DFT results

a single Cr adatom at a close-packed step of Ir(100)
functional: r2SCAN+rVV10
energy at the step's foot relative to the terrace: -0.392 eV

isolated Hf adatom at the A step of stepped Ru(0001) (square microfacet)
functional: r2SCAN+rVV10
remark: the slab's magnetism may be an artefact
energy at the step's foot relative to the terrace: -1.252 eV

isolated Nb adatom at the A step of stepped Ni(111) (square microfacet)
functional: RPBE
remark: the adatom is metastable, as it's lower once it enters or rearranges the surface
energy at the step's foot relative to the terrace: -1.197 eV

isolated Nb(ads) at step B (triangular microfacet) of Rh(111)
functional: r2SCAN+rVV10
remark: the adatom is metastable, as it's lower once it enters or rearranges the surface; the slab's magnetism may be an artefact
energy at the step's foot relative to the terrace: -0.864 eV